DFT results

Crystal & Space group & System & Functional & Theoretical gap between filled and empty levels [eV] \\
\hline
ordered Sn0.25Si0.25Ge0.5 & R3m & B substitutional on Si (B_Si), site fraction 1/7 & optB88-vdW & 0.000 \\
Ge3N4 & I-43d & O substituting for N, 6.25% O & DFT-PBEsol & 0.000 \\
La2NiZnO6 & R-3 & neutral Ni on the Zn site (Ni_Zn), 40-atom supercell & AM05 & 0.000 \\
ordered Si0.875Ge0.125 & Cm & Al substitutional on Si (Al_Si) (site 5 of 7), Al doping level: 3.57% & DFT-PBEsol & 0.000 \\